First-principles data

[RuO3(C2H5NO2)(H2O)]⁰(aq), trigonal bipyramidal, triplet, ligand bound by 1 amine N, protonated at carboxyl O; ligand, in any protonation state: glycinate
functional: ωB97M-V/SMD//B3LYP-D4 with no outer waters
IAO charge on Ru: 1.73 e
intrinsic-atomic-orbital partial charge of the glycinate ligand: 0.36 e
mean intrinsic atomic orbital (IAO) charge per oxo group: -0.75 e
IAO charge on the water ligand: 0.17 e
IAO charge on the most positive H: 0.440 e
Nα − Nβ on Ru: 0.96

Br at the coincidence interface of Cu(111) with Ru(0001), one solute atom per 0.72 nm², matched at 13:12 surface cells, rotated by 16.1°, Ru strained by -2.7% and -2.7%
functional: r²SCAN
remark: this method missed its lab check; an idealized interface, with no sites tried inside the Ru; the conductor would break within itself first
Rice-Wang change in cleavage work per impurity atom (negative when embrittling), impurity left on the Cu side of the cleaved interface: -3.80 eV
change in work of separation per unit area (solute on the Cu fracture surface): -0.85 J/m2

gas-phase dissociative ionization e⁻ + P(NH2)(OtBu)2 → P(NH2)(OtBu) + OtBu⁺ (rearranged) + 2 e⁻
functional: ωB97M-V//ωB97X-D3(BJ)
remark: not checked against measurements
thermochemical threshold at 0 K: 9.74 eV

cubic BAs (F-43m), Na on B's site, charge -2, Na relaxed off the site, like an interstitial beside a vacancy
functional: r2SCAN + T-matrix
remark: not checked against measurements
ν_res, lowest resonant scattering frequency of phonons, sharp or broad, from phase shifts: 2.6 THz

amorphous Ga-Zn oxide (Ga:Zn = 1:2), O atom (bonded to 1 Ga and 2 Zn; 3.89 Å from the defect) at an O vacancy holding two H (charge +2; as one H on metal and a hydroxyl; the missing O was bonded to 1 Ga and 3 Zn; nearest metals Ga at 1.7 Å, Zn at 2.1 Å, Zn at 2.3 Å, Zn at 2.9 Å and Ga at 3.4 Å)
functional: r²SCAN
remark: not checked against measurements; a learned potential made the glass; without the cell's charged background, about 0.2 eV higher per unit of positive charge; with the core hole its sign may differ
O 1s binding energy shift without final-state effects, relative to the O average in the defect-free film: -0.08 eV
O 1s BE shift (initial state only, same atom, defective minus pristine): 0.00 eV

amorphous indium-gallium oxide (3:1 In:Ga), O atom (bonded to 4 In; 2.81 Å from the defect) at interstitial H (charge -1; as H on metal; nearest metals In at 1.8 Å, In at 2.1 Å, In at 2.8 Å, In at 2.9 Å and In at 3.5 Å)
functional: r²SCAN
remark: such values missed their lab check; a learned potential made the glass; usually not the lowest form at this charge; the sign means little, as η is near 1
nuclear quadrupole coupling constant C_Q of ¹⁷O: 2.47 MHz
asymmetry parameter of the nuclear quadrupole interaction: 0.95

Ge(100)-(2×1), with one H on each dimer atom, etch step (*Ge)2Ge(OH)2 + H2O(g) + NH3(g) → (*Ge)Ge(OH)3 + *GeH + NH3(g) (H2O breaking the Ge-Ge back bond, with NH3 as the proton's relay; once the site has reacted with 1 H2O), 1.28 nm² cell
functional: RPBE//r2SCAN+rVV10
remark: not checked against measurements
total binding energy of the two coadsorbed reactants relative to the free molecules and surface (negative if bound): -0.40 eV
reaction energy from separated reactants to separated products: 0.72 eV
ΔE_rxn from isolated reactants to adsorbed products (before desorption): 0.51 eV
energy required to desorb the volatile reaction product: 0.22 eV

reaction NiCp(NO)* + H* → Ni(NO)* + CpH* on Si-terminated NiSi2(111) precovered with 7.8 H per nm², simulation cell of 1.15 nm² in the surface plane
functional: rev-vdW-DF2
remark: the surface itself rearranges; the layer rearranges into a higher form than its reference, and a lower one may exist; DFT didn't follow the whole path
dTS(Ni-C), breaking bond: 2.03 angstrom
r(C···H) of the newly forming bond in the transition structure: 2.76 angstrom
magnitude of the imaginary frequency at the transition state in the rigid-slab approximation: 114 cm-1
net Bader charge of the adsorbate at the transition state: -2.10 e
ZPVE correction to the forward barrier height: -0.03 eV

Ag (Fm-3m), point defect N(i), ground-state site, N–Ag coordination number 6, nitrogen uptake from NH3 with H2 evolution
functional: RPBE on rescaled r2SCAN geometries
remark: the same calculation in r2SCAN missed its lab check on heats of solution
E_sol (no ZPE): 4.34 eV
zero-point-corrected dissolution energy (zero-point term from r²SCAN): 3.90 eV

a 6-layer stack of MoS2 in AbA CaC AbA CaC AbA BcB stacking, sites lettered from the bottom, anions in capitals
functional: LDA
remark: not checked against measurements
change in average atomic-site electrostatic potential from layer 1 to layer 2 (numbered from the bottom up): 95.0 mV
change in average atomic-site electrostatic potential from layer 2 to layer 3 (numbered from the bottom up): -79.2 mV
change in average atomic-site electrostatic potential from layer 3 to layer 4 (numbered from the bottom up): 79.0 mV
change in average atomic-site electrostatic potential from layer 4 to layer 5 (numbered from the bottom up): -81.4 mV
change in average atomic-site electrostatic potential from layer 5 to layer 6 (numbered from the bottom up): -96.6 mV

bare Ta(110), surface Ta atom (bonded to 10 Ta, and to Al of the adsorbate; level with the adsorbate-free surface's top heavy atom) beside reacted AlMe3 (split into C2H5Al (on Ta), H (on Ta) and CH3 (on Ta)), coverage 0.81 per nm²
functional: r2SCAN ΔSCF on r2SCAN+rVV10 geometries
remark: its lab check passed, but had no case like this; other products may be lower
Ta 4f7/2 binding energy (referenced to the Fermi level, calibrated to one measured line): 21.67 eV
EB(Ta 4f7/2) − EB(substrate Ta 4f7/2): 0.11 eV
Ta 4f7/2 core-level shift excluding final-state screening, relative to the same line of the substrate: 0.15 eV
Ta 4f7/2 XPS shift due to final-state effects, measured from the substrate's own peak: -0.04 eV

Os-doped 2H-MoSe2 (P63/mmc) with 4.17% of Mo sites substituted (6.7×10²⁰ cm⁻³), bulk, supercell with neutral dopants, fixed undoped r2SCAN+rVV10 lattice, Wyckoff site symmetry mm2, spin-orbit coupling omitted
functional: TASK on r2SCAN+rVV10 geometries
remark: not checked against measurements; another form is close in energy, and other methods may prefer it; one dopant per cell can't show mixed charge states
number of free charge carriers in the host bands per impurity atom: 0.00